Calculated properties

DFT-r2SCAN predicts that FeRu (Pmma) (spin-restricted) has a formation energy of 0.4 eV/atom.